Calculated properties

Formula; Space group; Case; Method; Remark; Result
WGe2; I4/mmm; Cr substituting for Ge, 1 in 18; DFT-r2SCAN; -; "lattice constant a 3.317 Å; unit-cell parameter c 8.224 Å; average of the 10 shortest interatomic distances from the doping site 2.713 Å; relative variation of the volume per atom 0.146 %"
CaY4Pt5; P4/mmm; -; DFT-r2SCAN; -; "lattice constant a 3.485 Å; unit-cell parameter c 17.44 Å; density 10.75 g/cm³; average nearest-neighbour interatomic distance 2.983 Å; closest atom–atom distance 2.926 Å"
tetragonal ordered In0.5Ga0.5Ag3; P4/mmm, no. 123; -; DFT-r2SCAN; -; "lattice constant a 5.880 Å; unit-cell parameter c 4.092 Å; density 9.762 g/cm³; average nearest-neighbour interatomic distance 2.894 Å; mean bond length at the Ga site for 12-fold coordination 2.902 Å"
tetragonal Au1 Fe1 Sc2; P4/mmm, no. 123; -; DFT-r2SCAN; -; "lattice constant a 3.217 Å; unit-cell parameter c 6.589 Å"
tetragonal C5 Nb1 Si4; I-4m2, no. 119; C-site B (site 2 of 3), substitution level 1/25; DFT-r2SCAN; -; "lattice constant a 3.138 Å; unit-cell parameter c 22.82 Å; average of the 4 shortest interatomic distances from the doping site 1.931 Å; relative variation of the volume per atom 0.982 %"
sodalite-type Ca4Al6O13; -; Al-site As, As doping level: 8.33%; DFT-HSE06; -; "lattice constant a 8.752 Å; average of the 4 shortest interatomic distances from the doping site 2.035 Å; relative variation of the volume per atom -1.792 %"
cubic Ag1 Mg1 Pt1 Zr1; F-43m, no. 216; -; DFT-r2SCAN; -; lattice constant a 6.601 Å
triclinic Ge7 S3 Se2 Te2; P1, no. 1; -; DFT-PBEsol; -; "lattice constant a 4.059 Å; unit cell dimension b 8.833 Å; unit-cell parameter c 9.647 Å"
SrCuAsF; P4/nmm; -; DFT-r2SCAN; -; "lattice constant a 4.104 Å; unit-cell parameter c 8.634 Å; density 5.597 g/cm³; average nearest-neighbour interatomic distance 2.460 Å; closest atom–atom distance 2.431 Å"
trigonal C2 Hf1 Se2 Ti3; P3m1, no. 156; -; DFT-r2SCAN; -; "lattice constant a 3.318 Å; unit-cell parameter c 11.81 Å"
tetragonal Ag1 Al2 Li1 S4; I-4, no. 82; -; DFT-HSE06; -; "lattice constant a 5.659 Å; unit-cell parameter c 10.29 Å; density 2.992 g/cm³; average nearest-neighbour interatomic distance 2.322 Å; mean bond length at the Al site for 4-fold coordination 2.260 Å"
cubic Cu1 Hf1 Rh1 Zn1; F-43m, no. 216; Hf-site Ti, substitution level 1/8; DFT-r2SCAN; -; "lattice constant a 6.190 Å; average of the 8 shortest interatomic distances from the doping site 2.602 Å; relative variation of the volume per atom -1.110 %"
monoclinic La3 O9 Sc1 Y2; Cm, no. 8; Y-site Ti (site 2 of 2), substitution level 1/4; DFT-PBEsol; -; "lattice constant a 18.56 Å; unit cell dimension b 3.889 Å; unit-cell parameter c 5.927 Å; relative variation of the volume per atom -1.661 %"
orthorhombic Cd1 Se1 Te1 Zn1; I212121, no. 24; -; DFT-r2SCAN; -; "lattice constant a 6.086 Å; unit cell dimension b 6.087 Å; unit-cell parameter c 24.68 Å"
inverse spinel Fe3O4; -; Fe-site Re (6-fold site), Re doping level: 8.33%; DFT-r2SCAN; doubtful; "lattice constant a 8.477 Å; average of the 6 shortest interatomic distances from the doping site 2.000 Å; relative variation of the volume per atom 0.929 %"
monoclinic Mo1 Ni4; C2/m, no. 12; -; DFT-r2SCAN; -; "lattice constant a 4.447 Å; unit cell dimension b 2.563 Å; unit-cell parameter c 10.41 Å; density 9.356 g/cm³; average nearest-neighbour interatomic distance 2.480 Å; mean bond length at the Mo site for 12-fold coordination 2.607 Å"